Computed values

tetragonal SnMgSb2 (P-4m2, no. 115) by r2SCAN+rVV10 -> density 4.69 g/cm³, energy above competing phases 42 meV/atom, cohesive energy 2.87 eV/atom
CmPS3 (P21/c) by r2SCAN+rVV10 -> density 5.08 g/cm³, energy above competing phases 78 meV/atom, cohesive energy 4.62 eV/atom
tetragonal Ga5CaSi3 (P4/nmm, no. 129) by r²SCAN -> density 4.14 g/cm³, energy above competing phases 162 meV/atom, cohesive energy 3.44 eV/atom, states at Fermi level 0.22 per eV per atom
Cu3MgSi4O12 (P21/m) by r2SCAN+U -> density 3.68 g/cm³
monoclinic TcN2 (P21/c, no. 14) by r²SCAN -> density 7.86 g/cm³, energy above competing phases 205 meV/atom, cohesive energy 5.18 eV/atom, states at Fermi level 0.10 per eV per atom
orthorhombic Zr6Si (Cmme, no. 67) by r²SCAN -> density 6.26 g/cm³, energy above competing phases 71 meV/atom, cohesive energy 5.83 eV/atom, states at Fermi level 0.60 per eV per atom
ScVAsSe2 (P4/nmm) by r2SCAN+rVV10 -> density 4.69 g/cm³, energy above competing phases 296 meV/atom, cohesive energy 4.57 eV/atom, states at Fermi level 0.09 per eV per atom
Fe6Ta4O19 (P-31m) by r²SCAN -> density 5.31 g/cm³, cohesive energy 6.12 eV/atom
orthorhombic Ga2MoB (Pmmm, no. 47) by r²SCAN -> density 6.42 g/cm³, energy above competing phases 165 meV/atom, cohesive energy 4.49 eV/atom, states at Fermi level 0.40 per eV per atom
monoclinic HfSc2MnSe6 (C2/m, no. 12) by r2SCAN+rVV10 -> density 5.62 g/cm³, energy above competing phases 17 meV/atom, cohesive energy 5.10 eV/atom
YNiCoO4 (Pnma) by r2SCAN+U -> density 6.39 g/cm³, energy above competing phases 60 meV/atom
BeCr2N3 (Cmc21) by GGA-PBEsol -> density 4.98 g/cm³, energy above competing phases 219 meV/atom, states at Fermi level 0.48 per eV per atom